Calculated properties

CaMgTi2O6 in R3 | hybrid DFT (HSE06) | effective mass of electrons: 3.31 m0
SrInP in P3m1, #156 | BLYP+D3 | effective mass of electrons: 0.25 m0
Sr2Pb in Fm-3m, #225 | DFT (LDA) (remark: doubtful) | effective mass of electrons: 0.12 m0
Cs2Al2Se3S in Pm | r²SCAN+D4 | effective mass of electrons: 0.35 m0
CaAl2S4 in I422, #97 | PBEsol+SOC | effective mass of electrons: 0.48 m0
AuSeO3 in P-1, #2 | rVV10 (remark: doubtful) | effective mass of electrons: 0.77 m0
AlGa2P3Ge3S3 in P31m | rVV10 (remark: doubtful) | effective mass of electrons: 0.29 m0
SnHfO3 in R3m, #160 | v2-sregTM | effective mass of electrons: 0.39 m0
Ba2AuAs in R3m, #160 | mTASK | effective mass of electrons: 0.60 m0
Ca2ScTaO6 in R-3 | DFT (r2SCAN) | effective mass of electrons: 0.83 m0
Ag2AuTeSe3Br in Cm, #8 | DFT (r2SCAN) | effective mass of electrons: 0.15 m0
CaHfGeO5 in C2/c, #15 | AM05 | effective mass of electrons: 0.44 m0
NaLiGeF6 in P312, #149 | DFT (LDA) | effective mass of electrons: 0.68 m0
ScPdP in F-43m, #216 | DFT-PBEsol (remark: doubtful) | effective mass of electrons: 0.58 m0
Al2CO in I-42d | DFT-PBEsol | effective mass of electrons: 0.37 m0
CuAg2Al3S6 in C2, #5 | DFT-PBEsol | effective mass of electrons: 0.21 m0
Ga2Te2S3 in C2/m, #12 | r²SCAN+D3(BJ) | effective mass of electrons: 0.39 m0
Ca2C4N4Se3S in P1, #1 | DFT (r2SCAN) (remark: doubtful) | effective mass of electrons: 1.40 m0
Mg4ZnSe5 in R3m, #160 | DFT (r2SCAN) | effective mass of electrons: 0.20 m0
RbCdBiBr3Cl3 in P1 | DFT (r2SCAN) (remark: doubtful) | effective mass of electrons: 1.10 m0
CsScMnCl6 in P312 | DFT (r2SCAN) (remark: doubtful) | effective mass of electrons: 4.07 m0
GaNbO4 in P2/c, #13 | r²SCAN+rVV10 | effective mass of electrons: 1.07 m0
K3Ca2F7 in I4/mmm | DFT (r2SCAN) | effective mass of electrons: 0.59 m0
PbHg3S2Te2 in Amm2, #38 | DFT-PBEsol | effective mass of electrons: 0.21 m0